FeCr$_{2}$S$_{2}$Se$_{2}$ [C2/m], +1.6% equibiaxial strain in (001)
functional: PBE
atomic volume: 17.8 Å³ per atom

CaZn$_{2}$PSb [P3m1]
functional: PBEsol
density: 4.977 g/cc
nearest-neighbor distance averaged over all atoms: 2.598 Å
cell parameter a: 4.197 Å
lattice parameter c: 7.076 Å
avg. 1NN shell distance (Zn site): 2.549 Å

ZrTi2PdSi4 [Pm], +1.5% uniaxial strain along [010]
functional: PBEsol
energy relative to the unstrained structure: 1.556 meV atom⁻¹
uniaxial stress (tension positive): 2.151 GPa

Zr$_{2}$CN [C2/m], +2.4% equibiaxial strain in (001)
functional: PET-MAD-S 1.6 (machine-learned potential)
energy relative to the unstrained structure: 21.42 meV atom⁻¹
avg. in-plane stress (+ = tension): 10.82 GPa

Ga$_{3}$ScO$_{6}$ [Cm], -3.6% equibiaxial strain in (001)
functional: PBEsol
cell parameter a: 12.09 Å
b-axis lattice constant: 2.997 Å
lattice parameter c: 6.049 Å
density: 5.453 g/cc
nearest-neighbor distance averaged over all atoms: 1.868 Å
minimum first-shell coordination distance d$_{min}$ of Ga: 1.832 Å

HgGe$_{2}$Br$_{6}$ [P-3m1]
functional: rVV10
density: 5.059 g/cc
nearest-neighbor distance averaged over all atoms: 2.869 Å
cell parameter a: 4.079 Å
lattice parameter c: 18.80 Å
⟨d⟩ from the Hg site to its 6 NNs: 2.875 Å

Ru$_{2}$Ni [P6$_{3}$/mmc]
functional: PBEsol
bulk modulus B: 299 GPa

VCoSi [F-43m], -2% equibiaxial strain in (001)
functional: PBEsol
computed bandgap: 0.43 eV